Computed values

RPBE//r²SCAN+rVV10 run on fluorinated monoclinic HfO2(-111), with 18.3 F per nm², reaction Hf(hfac)* + 3 F* → Hf vacancy + HfF3(hfac)(g) at a top Hf atom (originally bonded to 6 F; already out on the surface, 6.3 Å from its lattice site), in a rebuilt form of the surface, 1.31 nm² cell (remark: not checked against measurements; the surface has many rebuilt forms, and lower ones may exist; the surface is metastable, as it has a lower form) finished: desorption energy of the etch product = -0.30 eV
rev-vdW-DF2//r²SCAN+rVV10 run on bare β-Ga2O3(010), reaction GaCl3(PEt3)* + 3 H* (on O) → Ga vacancy holding 3 H + GaCl3(PEt3)(g) at a top Ga atom (originally bonded to 3 O), 1.37 nm² cell (remark: not checked against measurements; a state may be metastable; the surface is metastable, as it has a lower form) finished: desorption energy of the etch product = 2.68 eV